Simulation summary

| Formula | Case | Functional | Remark | Result |
|---|---|---|---|---|
| (2×1) Si(100) with one hydrogen atom chemisorbed on each atom of the surface dimers | etch step F2(g) → F (on a further Si and a further Si) + F (on the site's neighbour Si), with the surface's Si-Si parted (the first reaction of F2 near the Si-Si back bond of (*Si)2(*SiH)SiH; biaxially strained by +2%), cell area 1.23 nm² | r2SCAN+rVV10 | this method missed its lab check on barriers; another bond may react more easily; no saddle was found | activation barrier (from the start of the path) 0.00 eV |
| methyl-functionalized amorphous SiO$_{2}$ (model of SiOCH) with 2.8 Si-CH$_{3}$/nm² and 1.4 OH/nm² | reaction PhPO3H2 → C6H6O3P* + H* (by O-H scission, opening one of the surface's Si-O bonds; PhPO3H2 = phenylphosphonic acid), surface cell area 1.45 nm² | HSE06-D3(BJ)//r2SCAN+rVV10 | r2SCAN+rVV10 missed its lab check on barriers; a lower path may exist; one patch of a glass that a learned potential made; the slab may have a lower form | activation barrier (from the adsorbed state) 1.82 eV; transition-state energy (relative to the separated reactants) 0.28 eV |